Computed values

When the reaction Si-O + NH3 → Si-NH2 + H-O of one molecule with one Si-O bond in amorphous MgSiO3 (at one 1.61 Å bond picked as typical, with the attacked Si bonded to 4 O, and the leaving O to 1 Si and 3 Mg at angles of 82°, 99° and 113° to the bond) is calculated with rev-vdW-DF2 on r²SCAN+rVV10 geometries (remark: not checked against measurements; a learned potential made the glass; other bonds change too; the search is unsure in glasses with a metal), the insertion energy of the intact molecule from the gas phase to a site beside the bond in the empty glass is 1.10 eV. When GdScO3 in its perovskite form ((001) film at -3% biaxial strain, space group P21/m) is calculated with DD-PBE0 on r²SCAN+rVV10 geometries (remark: not checked against measurements; 4f levels left out), the calculated band gap E_g is 6.41 eV. When a Ga atom (bonded to 5 O; to 4 O without the defect; 2.96 Å from the defect) at interstitial H (charge -1; as H on metal; nearest metals Zn at 1.6 Å, Ga at 1.9 Å, Zn at 2.3 Å, Ga at 2.8 Å and Ga at 3.0 Å) in amorphous In-Ga-Zn-O (In:Ga:Zn = 2:3:1) is calculated with LAK on r²SCAN geometries (remark: such values missed their lab check; a learned potential made the glass; usually not the lowest form at this charge), the ⁷¹Ga quadrupole coupling C_Q (eQV_zz/h) is -20.4 MHz. We ran PBEsol ΔSCF on r²SCAN+rVV10 geometries on a Si atom (in H4NSi3; bonded to H and N, and to 2 Ir of the surface) of reacted trisilylamine (split into H4NSi3 (on Ir and O) and 5 × H (on Ir)) on Ir(111), with a quarter layer of O in fcc hollows (2×2) (coverage 0.98 per nm²) (remark: its lab check passed, but had no case like this; other products may be lower) and found that its Si 2p3/2 XPS peak position on a Fermi-referenced binding-energy scale calibrated with one measured line is 100.54 eV. When an In atom (bonded to 6 O; 3.93 Å from the defect) at interstitial H (charge +1; as a hydroxyl; nearest metals Zn at 2.4 Å, Zn at 2.6 Å, In at 2.6 Å, In at 2.8 Å and In at 3.0 Å) in amorphous InZnO_x (In/Zn = 1/1) is calculated with r2SCAN meta-GGA (remark: such values missed their lab check, which had only other elements; a learned potential made the glass), the C_Q(¹¹⁵In) is -245 MHz and the quadrupolar asymmetry parameter η_Q is 0.73. We ran HSE06-D3(BJ)//r²SCAN+rVV10 on the reaction HfCl4 → HfCl3* + Cl* on amorphous Ta2O5 with 4.7 OH/nm² (1.27 nm² cell) (remark: r2SCAN+rVV10 missed its lab check on barriers; an unconfirmed saddle; one patch of a glass that a learned potential made; the slab has a lower form) and found that its surface reaction barrier starting from the adsorbed state is 0.66 eV and its E_TS relative to the separated reactants is -1.68 eV. We ran harmonic transition-state theory on RPBE//rev-vdW-DF2 on the reaction Cu(acac)2* → Cu(acac)* + acac* on Al-terminated θ-CuAl2(001) precovered with 5.5 CH3 per nm² (1.83 nm² cell, acac: acetylacetonate) (remark: the saddle has no imaginary mode on a rigid slab; the surface itself rearranges; the layer rearranges into a higher form than its reference, and a lower one may exist; may be too fast, as any rise to the separated fragments isn't counted) and found that its log10(s_r) at 300 °C, with s_r the reactive sticking coefficient without blocking by the layer is -15.2. We ran PBEsol + transition-state theory with r²SCAN vibrations on interstitial Si in HfSi [Pnma] (remark: the same calculation in r2SCAN missed its lab check on diffusion in compounds) and found that its log10(D_defect,b / cm² s⁻¹) at 300 °C is -16.6. We ran PBE0-D3(BJ)//ωB97X-D3(BJ) on the gas-phase dissociative ionization e⁻ + PHCl2 → PHCl⁺ + Cl + 2 e⁻ (remark: not checked against measurements) and found that its thermodynamic energy threshold E_thr at 0 K is 12.51 eV. We ran ωB97X-D3(BJ) on gaseous Fe(CO)4(OH2) (name: aquatetracarbonyliron) and found that its largest C–Fe–O bond angle is 180 degrees. We ran ωB97M-V without VV10//ωB97X-D3(BJ) on gaseous CuFCl (name: chlorofluorocopper) (remark: not checked against measurements) and found that its static electronic polarizability (α_xx + α_yy + α_zz)/3 is 5.89 Å³. We ran RPBE//rev-vdW-DF2 on the reaction Ti(N(CH3)2)(NH2)* → Ti(N(CH3)2)(NH)* + H* on N/Ti-terminated TiN(100) (remark: this method puts whole depositions too far uphill) and found that its reaction energy for separately adsorbed reactants and products is 0.65 eV. When the gas-phase dissociative ionization e⁻ + InH3(NMe3) → InH3 + NMe3⁺ + 2 e⁻ is calculated with PBE0-D3(BJ)//ωB97X-D3(BJ) (remark: not checked against measurements), the thermodynamic energy threshold E_thr at 0 K is 8.45 eV. When Sn migration by the vacancy mechanism in 4H-SiC [P63mc] (path: the lowest for long-range travel within one plane, on Si's site, paired with a vacancy of Si, charge 0) is calculated with HSE06 hybrid DFT (remark: a rival form or path lies close; the supercell may bias an open shell's anisotropy; not checked against measurements), the slope of migration energy vs. tensile biaxial strain in the (001) plane is -363 meV/%, the min. dE_m/dε over orientations (uniaxial stress ∥ [100], tensile ε > 0) is -212 meV/% and the maximum strain derivative of the migration barrier over orientations, uniaxial stress along [100] (tensile strain positive) is -30 meV/%. When the gas-phase reaction NiCl2 + SiH4 → NiHCl + SiH3Cl is calculated with transition-state theory on CCSD(T)//PBE0-D3(BJ) (remark: not checked against measurements; the saddle lies below the separated products; the program warned about an electronic state; a large T1 diagnostic; oxidative addition wasn't searched), the base-10 logarithm of the per-molecule reaction rate in s⁻¹ at 200 °C and p(co-reactant) = 100 Pa is -1.2, the base-10 logarithm of the per-molecule reaction rate in s⁻¹ at 300 °C and p(co-reactant) = 100 Pa is -0.2 and the base-10 logarithm of the per-molecule reaction rate in s⁻¹ at 400 °C and p(co-reactant) = 100 Pa is 0.5. When a silver substitutional on titanium (AgTi) in AlTi2C [P6_3/mmc] is calculated with optB86b-vdW on r²SCAN geometries (remark: not checked against measurements), the E_sol(Ag), μ_Ag = E_bulk(Ag), μ_Ti = E_bulk(Ti) is 3.55 eV. When the gas-phase reaction RhF4 → RhF3 + F is calculated with ωB97M(2)//PBE0-D3(BJ) (remark: not checked against measurements), the molar reaction enthalpy at 298 K is 268.4 kJ mol⁻¹. We ran HSE06 (partly with r²SCAN force constants) + T-matrix and Boltzmann transport on substitutional lithium (LiC) in diamond (C) (charge +1, 2 unpaired electrons, Li relaxed off the site, no free-carrier scattering, 1e20 defects/cm³) (remark: the same calculation in r2SCAN missed its lab check on dopants that give free carriers; leaves out scattering by the defect's spin or reorientation; from a small supercell, whose images affect the defect strongly; rough, as a distortion around the defect is nearly unstable) and found that its κ_lat at 300 K with the defects modeled as pure mass disorder is 2240 W/(m K) and its LTC at 300 K with the defect modelled solely by changes in interatomic force constants is 679 W/(m K). When an isolated pair of neutral Mn and In atoms (lowest electronic state found, head-on collision, by centre-of-mass energy) is calculated with scalar-relativistic Hartree-Fock (remark: not checked against measurements), the classical turning point at 1000 eV is 0.610 Å and the classical turning point at 3000 eV is 0.4322 Å. When the gas-phase reaction SbEt3 + NH3 → SbEt2(NH2) + C2H6 is calculated with ωB97M-V//PBE0-D3(BJ) (remark: not checked against measurements), the enthalpy change of the reaction at 298 K is -16.3 kJ mol⁻¹, the reaction free energy at 298 K and 1 bar is -21 kJ mol⁻¹, the reaction free energy at 500 K and 1 bar is -25 kJ mol⁻¹ and the reaction free energy at 700 K and 1 bar is -29 kJ mol⁻¹. When Si–O bond cleavage by aqueous F⁻ in the low-k organosilicate cluster model Si(CH3)2F-OSiH3 (3 further explicit waters, etchant at 1 mol/L, associative path) is calculated with ωB97M-V/C-PCM//B3LYP-D4 (remark: this method missed its lab check), the Gibbs free energy of the reactant complex relative to the separated reactants at 25 °C is 47.7 kJ mol⁻¹, the activation free energy from the separated reactants to the first transition state (Si–F bond formation) at 25 °C is 47.8 kJ mol⁻¹, the G(adduct intermediate) − G(separated reactants) at 25 °C is 35.8 kJ mol⁻¹, the Gibbs free energy of TS2 (Si–O bond cleavage) relative to the separated reactants at 25 °C is 71.5 kJ mol⁻¹ and the relative free energy of the product complex (PC) at 25 °C, with the sum of the isolated reactants set to zero is 46.1 kJ mol⁻¹. When the gas-phase dissociative electron attachment e⁻ + SH(NMe2) → S(NMe2)⁻ + H is calculated with ωB97M-V//ωB97X-D3(BJ) (remark: not checked against measurements), the thermodynamic energy threshold E_thr at 0 K is 1.76 eV. When the etch step (*O)SiF3 + HF(g) + NH3(g) → *OH + NH3(g) + SiF4(g) (HF breaking the last Si-O back bond, with NH3 as the proton's relay; once the site has reacted with 1 HF) on amorphous SiO2 with 4.1 F per nm² (at the Si that starts bonded to F at 1.56, F at 1.57, F at 1.57 and O at 1.61 Å, whose 1.61 Å bond breaks, 1.45 nm² cell) is calculated with r²SCAN+rVV10 (remark: not checked against measurements; one patch of a glass that a learned potential made; one site of one small amorphous model; the surface is metastable, as it has a lower form), the ΔE (separated reactants → separated products) is -0.20 eV, the overall reaction energy at the best site identified (reactants and products both separated) is -0.27 eV, the reaction energy ΔE_r (free reactants to adsorbed products, desorption excluded) is -1.38 eV and the combined desorption energy of the two volatile products is 1.18 eV. When Te-doped monoclinic Hf0.5Zr0.5O2 (P21/c) with 12.5% of cation sites substituted (stress-free, one quasi-random Hf14Zr14Te4O64 cell) is calculated with HSE06 hybrid DFT (remark: not checked against measurements), the ε_∞ (mean) is 4.59. We ran HISS on a substitutional fluorine impurity (F_O) in amorphous In-Ga-Zn-O of composition In:Ga:Zn = 5:1:3 (at an O site originally bonded to In at 2.07 Å, Zn at 2.15 Å, In at 2.23 Å, In at 2.34 Å, Fermi level at the conduction band minimum, against ½F2 and ½O2) (remark: a learned potential made the glass; not checked against measurements; one site in one model; may include the glass's own relaxation) and found that its defect formation energy, q = +1 is -1.51 eV. We ran ωB97X-D3(BJ) on the transition state of the gas-phase reaction Zr(N(CH3)2)4 + cyclo[CH2SiH2CH2SiH2] → Zr(CH2SiH2CH2SiH2N(CH3)2)(N(CH3)2)3 (singlet path; second reactant: a molecular model of a carbosilane ring of two Si; surface modeled: a low-k organosilicate) (remark: another of the model's groups binds in the highest saddle, which may lie too low) and found that its distance between the Si and N atoms of the bond being made is 1.89 Å and its MBO of the forming Si–N bond is 0.73. When an additional Co atom in carbon-doped oxide (SiCOH) with one methyl per Si atom (charge 0, mean over cells' lowest sites) is calculated with r2SCAN meta-GGA (remark: not checked against measurements; the glass is a bond-switching model), the solution energy relative to bulk Co is 3.39 eV and the solution energy relative to a free Co atom is -1.24 eV. We ran r2SCAN meta-GGA on Zn on Rh's site at the intrinsic stacking fault on (111) in Rh [Fm-3m] (remark: this method missed its lab check) and found that its Δγ per 1% of sites (dilute random solution estimate) is -10.5 mJ/m². When a silicon substitutional on boron complexed with hydrogen at an interstitial site (Si_B–H_i) in cubic BN (in its lowest form at each charge) is calculated with DD-r²SCAN (remark: the pair may not be bound; not checked against measurements), the charge-state +2 relaxation volume, Fermi level pinned to the valence band edge is 11.4 Å³, the relaxation volume (charge state +2, electron reservoir at the CBM) is 12.6 Å³, the biaxial strain coefficient of the defect formation energy ((001) plane, tensile positive), lowest value over all orientations, charge state +2, Fermi energy at the valence-band edge is -481 meV/%, the max. slope of formation energy vs. (001) biaxial tensile strain across orientational variants of the defect, q = +2, E_F = VBM is -429 meV/%, the lowest slope of formation energy vs. tensile strain among defect orientations, uniaxial stress along [110], charge +2, Fermi level at the valence band maximum is -317 meV/% and the max ∂E_form/∂ε for [110] uniaxial stress, tension positive, maximum taken over orientations, charge state q = +2, ε_F = VBM is -165 meV/%. We ran ωB97X-D3(BJ) on gaseous La(iPrCp)3 (name: tris(isopropylcyclopentadienyl)lanthanum) and found that its charge on the La atom from Hirshfeld population analysis (HPA) is 0.51 e, its least positive Hirshfeld charge on one isopropylcyclopentadienyl ligand is -0.20 e and its most positive Hirshfeld charge on one isopropylcyclopentadienyl ligand is -0.14 e. When a free-standing (011) film of 3 cation layers cut from polar orthorhombic (Pca21) HfO2 (polar axis c, bare, faces named by its polarization as cut) is calculated with one-shot HSE06 on r²SCAN+rVV10 orbitals and geometries (remark: not checked against measurements), the energy of the parent bulk crystal relative to the bulk monoclinic (P21/c) phase is 71.9 meV per cation. When MoO2Cl2 adsorbed on a full inhibitor layer of methoxytrimethylsilane (bound by SiMe3(OMe) → SiC4H11O* + ½ H2; 2.6 per nm²) on clean (110) facet of Mo (1.54 nm² cell, gas at 10 Pa) is calculated with transition-state theory on r²SCAN+rVV10 (remark: not checked against measurements; with estimated vibrations), the log₁₀ of the equilibrium fractional surface coverage of the undissociated molecule at 400 °C, reactions excluded is 0.0.